First-principles data

Compound & Case & Theory & Remark & Result \\
\hline
monoclinic (P21/c) ZrO2 with Ba on 3.12% of the cation sites and compensating vacancies on 1.56% of the O sites & clamped to the polar phase's (111) plane at +3% biaxial strain, in its own lowest orientation, one quasi-random Zr31BaO63 cell & r²SCAN+rVV10 & - & mean Bader charge of Ba 1.53 e; mean Bader charge of Zr 2.67 e; mean Bader charge of O -1.34 e \\
t-phase Hf$_{0.5}$Zr$_{0.5}$O$_{2}$ (P42/nmc) with 6.25% Ba (cation-site basis) and 3.12% compensating O vacancies (O-site basis) & Hf$_{15}$Zr$_{15}$Ba$_{2}$O$_{62}$ SQS supercell, one configuration, matched to the polar phase's (001) plane at +2% biaxial strain, own lowest-energy orientation & r²SCAN+rVV10 & the tetragonal cell is distorted, and is tetragonal only on average & mean Bader charge of Ba 1.55 e; mean Bader charge of Hf 2.72 e; mean Bader charge of Zr 2.68 e; mean Bader charge of O -1.36 e \\